Simulation summary

The reaction SiHCl3(g) → SiHCl2* + Cl* (dissociative adsorption) at two neighbouring top atoms (bare Si and bare Si) on Si(111) with H termination away from the reaction site (1.15 nm² cell) was studied in transition-state theory on HSE06-D3(BJ)//r²SCAN+rVV10 (remark: r2SCAN+rVV10 missed its lab check on barriers), where its log10 of the rate coefficient in s⁻¹ for crossing the barrier out of the adsorbed state at 800 °C equals 10.6 and its log10 of the rate coefficient in s⁻¹ for crossing the barrier out of the adsorbed state at 1000 °C equals 10.9.